Simulation summary

DFT-PBEsol gives tetragonal Ba2TiSnO6 (P4/mmm, no. 123) (biaxial ε∥ = -2.4%, (100) plane) a strain energy per atom of 17.98 meV per atom and an average in-plane stress (tensile positive) of -9.166 GPa. MACE-MPA-0 (machine-learned potential) gives trigonal Hf2NbO6 (P-3m1, no. 164) (-2.4% uniaxial deformation along [0001]) a strain energy per atom of 2.973 meV per atom and a uniaxial stress (tension positive) of -3.691 GPa.